Computed values

| compound | space group | theory | remark | result |
|---|---|---|---|---|
| AlMo₂ | P6₃/mmc | AM05 | - | electronic density of states near the Fermi level (within about 0.2 eV) 0.841 states/eV per atom |
| TiMnIrNi | Pmmm | optB86b-vdW | not the ground state | electronic density of states near the Fermi level (within about 0.2 eV) 0.802 states/eV per atom; Fermi velocity averaged over the Fermi surface 3.037 10⁵ m/s; near-E_F spin polarization -40.64 %; largest on-site spin moment 3.135 μB |